First-principles data

With HSE06, we obtain for a defect pair of Zr substituting for Si and F substituting for O in quartz (SiO2) (P3221) (charge 0, spin 1/2, about C1 symmetry, nucleus: Zr with 3 O at 1.92 to 1.95 Å and 1 F at 2.24 Å, part of the defect and with the most spin) (remark: this charge is never the stable one) a spin-up minus spin-down electron count in the atom's Voronoi cell of 0.484 electrons, an integrated s spin density inside the atomic PAW sphere of 0.077 electrons, a net p-electron spin within the atom's projector augmented-wave sphere of 0.006 electrons, a N_d↑ − N_d↓ in the atom's PAW sphere of 0.255 electrons and a f-projected spin magnetization within the atom's PAW sphere of 0.001 electrons.
With PBEsol on HSE06 geometries, we obtain for a defect pair of a vacancy on the Y sublattice and Hf substituting for Y in C-type Y2O3 (charge -1, spin 1/2, on the Y site with 6 O at a mean 2.28 Å and the Y site with 6 O at a mean 2.28 Å, about C1 symmetry, nucleus: Y with 6 O at 2.23 to 2.32 Å, 2.3 Å from the atom with the most spin) (remark: this charge is never the stable one) a spin-up minus spin-down electron count in the atom's Voronoi cell of -0.007 electrons.
With HSE06, we obtain for F on O's site next to F on O's site in HfO2 (Pca21) (charge -1, spin 1/2, on the O site with 3 Hf at a mean 2.10 Å and the O site with 4 Hf at a mean 2.18 Å, about C1 symmetry, nucleus: F with 3 Hf at 2.12 to 2.30 Å, 1 F at 2.24 Å and 2 O at 2.32 to 2.43 Å, part of the defect, 3.28 Å from the atom with the most spin) (remark: this charge is never the stable one; the electron may be partly the host's own) a spin-up minus spin-down electron count in the atom's Voronoi cell of 0.019 electrons, an integrated s spin density inside the atomic PAW sphere of 0.001 electrons and a net p-electron spin within the atom's projector augmented-wave sphere of 0.003 electrons.
With DD-PBE0 on HSE06 geometries, we obtain for F on O's site next to a vacancy of O in HfSiO4 (I41/amd) (charge 0, spin 1/2, about Cs symmetry, nucleus: Hf with 7 O at 2.08 to 2.27 Å, 2.98 Å from the atom with the most spin) (remark: this charge is never the stable one) a spin-up minus spin-down electron count in the atom's Voronoi cell of 0.060 electrons.
With PBEsol on HSE06 geometries, we obtain for Sc on Si's site next to interstitial F in 4H-SiC (P63mc) (4H polytype, charge +1, spin 1/2, on the quasi-cubic site of Si, about Cs symmetry, nucleus: Sc with 1 F at 1.88 Å, 4 C at 2.06 to 2.20 Å and 3 Si at 2.60 Å, part of the defect, 2.17 Å from the atom with the most spin) a spin-up minus spin-down electron count in the atom's Voronoi cell of 0.098 electrons.
Calculations on a defect pair of Ti substituting for Mg and F substituting for O in MgO (charge 0, spin 3/2, about Cs symmetry, nucleus: F with 3 Mg at 2.00 to 2.04 Å and 1 Ti at 2.28 Å, part of the defect, 2.28 Å from the atom with the most spin) with PBEsol on HSE06 geometries yield a spin-up minus spin-down electron count in the atom's Voronoi cell of 0.110 electrons.
With r2SCAN on HSE06 geometries, we obtain for a defect pair of Si substituting for Al and Si substituting for Al in corundum (Al2O3) (charge +1, spin 1/2, about C1 symmetry, nucleus: Si with 3 O at 1.70 to 1.73 Å, part of the defect and with the most spin) (remark: this charge is never the stable one) a spin-up minus spin-down electron count in the atom's Voronoi cell of 0.522 electrons.
Calculations on a defect pair of Ta substituting for Zr and Hf substituting for Zr in monoclinic ZrO2 (charge 0, spin 1/2, about C1 symmetry, nucleus: Zr with 7 O at 2.05 to 2.29 Å, 3.44 Å from the atom with the most spin) with DD-PBE0 on HSE06 geometries yield a spin-up minus spin-down electron count in the atom's Voronoi cell of 0.013 electrons.
With PBEsol on HSE06 geometries, we obtain for Pt substituting for Hf in ordered Hf0.5Zr0.5O2 (Pc) (polar orthorhombic phase, Hf and Zr in alternate (001) planes, charge -1, spin 1/2, about C1 symmetry, nucleus: Pt with 5 O at 2.02 to 2.20 Å, part of the defect and with the most spin) a spin-up minus spin-down electron count in the atom's Voronoi cell of 0.593 electrons.
With PBEsol on HSE06 geometries, we obtain for a defect pair of interstitial Co and a substitutional Zn impurity in Si (charge 0, spin 1/2, about Cs symmetry, nucleus: Si with 4 Si at 2.33 to 2.39 Å and 1 Co at 2.46 Å, 2.46 Å from the atom with the most spin) (remark: the ground state is unsure; may be spin-contaminated) a spin-up minus spin-down electron count in the atom's Voronoi cell of 0.004 electrons.
With DD-PBE0 on HSE06 geometries, we obtain for a defect pair of N substituting for O and In substituting for Sn in rutile SnO2 (charge +3, spin 1/2, about C1 symmetry, nucleus: Sn with 6 O at 2.02 to 2.24 Å, 3.1 Å from the atom with the most spin) a spin-up minus spin-down electron count in the atom's Voronoi cell of 0.008 electrons.
With r2SCAN on HSE06 geometries, we obtain for Cr substituting for Ga in GaAs (charge 0, spin 3/2, about C3v symmetry, nucleus: Ga with 4 As at 2.44 to 2.45 Å, 4.1 Å from the atom with the most spin, mean of 3 alike) a spin-up minus spin-down electron count in the atom's Voronoi cell of 0.021 electrons.